{"formula": "HZO (HfZrO4)", "sg": "Pc", "case": "vacant Hf site (VHf), total magnetic moment 0 μB for q = -2 and 1 μB for q = -3, metastable configuration at q = -3", "xc": "r2SCAN", "remark": "one charge is never the lowest (negative U); one vibration describes it poorly; such values missed their lab check", "effective phonon energy (charge -2, along the -2/-3 configuration coordinate) [meV]": 79, "effective phonon energy (charge -3, along the -2/-3 configuration coordinate) [meV]": 48}